Cu2HgSnS3Te (Cm) | r²SCAN+SOC | volume: 23.3 Å³ per atom
Rh8PdPt (P4/m) | DFT-PBEsol | elastic constant C33: 436.5 GPa | elastic constant C44: 184.0 GPa | Poisson's ratio (Hill average): 0.273 | longitudinal speed of sound in a polycrystal: 5.994 km/s | transverse speed of sound in a polycrystal: 3.348 km/s | elastic Debye temperature: 463.2 K
tetragonal Mg₂TiCd (P4/mmm) | rSCAN (remark: not the ground state) | density of states within about 0.2 eV of the Fermi level: 0.498 states/eV per atom | mean Fermi velocity: 4.777 10⁵ m/s | spin polarisation near the Fermi level: -11.86 % | largest spin moment on one atom: 1.373 μB
monoclinic C₃IN (P2₁/m) | rVV10 (remark: without LO-TO splitting) | top optical phonon: 2248 cm⁻¹
orthorhombic BaO₃ (Aea2) | DFT-HSE06 | volume: 17.0 Å³ per atom
rhombohedral BaPdCuGa (R3m), biaxially strained by +3% in the (0001) plane, cell otherwise fixed | DFT-PBEsol (remark: without LO-TO splitting) | top optical phonon: 175 cm⁻¹
orthorhombic SrPbSb₂O₄Cl₂ (Amm2) | HISS+SOC | bulk modulus: 55 GPa
orthorhombic TiCuB (Cmcm) | PET-OMAD-S (machine-learned potential) | energy of formation: -0.64 eV per atom
tetragonal NiInSn (I4/mmm) | DFT (LDA) | volume: 18.5 Å³ per atom
monoclinic BaTiNb₂O₈ (C2/m) | DFT-PBEsol | elastic Debye temperature: 321.1 K
tetragonal MgAu₂GeO₄ (I4̄), keeping the MgAg₂GeO₄ lattice | MACE-MPA-0 (machine-learned potential) (remark: without LO-TO splitting) | top optical phonon: 695 cm⁻¹
Cu2VTeS3 (Cm), +1.5% biaxial strain in the (001) plane | r²SCAN+D3(BJ) | longest distance from Te to its first shell of neighbours: 2.558 Å | strain normal to the (001) plane: -1.573 %